Calculated properties

At the r2SCAN+rVV10 level, the reaction N-H* + RuCpEt(CO)2 → N-RuEt(CO)2* + CpH (RuCpEt(CO)2 = dicarbonyl(cyclopentadienyl)(ethyl)ruthenium) at a full inhibitor layer of acetic acid (bound by AcOH + NH2* → C2H3O2* + NH3; 4.3 per nm²), less one molecule per cell, on amorphous Si3N4 with 4.3 NH2 and 4.3 NH per nm² (1.16 nm² cell) (remark: one patch of a glass that a learned potential made; the slab has a lower form) shows a Bader charge of the reacting N atom at the transition state of -1.67 e, a Bader charge of the reacting H atom at the transition state of 0.33 e, a Bader charge of the reacting Ru atom at the transition state of 1.01 e and a Bader charge of the reacting C atom at the transition state of -0.17 e.
At the r2SCAN+rVV10 level, the reaction Ga(CH3)3(g) + NH2* → NH(Ga(CH3)2)* + CH4(g) (exchange with a surface group; the two bonds swap partners) at a surface Al atom on otherwise H-covered AlN(0001) (H on three top atoms in four, a neighbouring Al bears H, 1.00 nm² cell) (remark: the surface rearranged as it relaxed) shows a Bader charge of the reacting N atom at the transition state of -1.81 e, a Bader charge of the reacting H atom at the transition state of 0.34 e, a Bader charge of the reacting Ga atom at the transition state of 1.35 e and a Bader charge of the reacting C atom at the transition state of -0.45 e.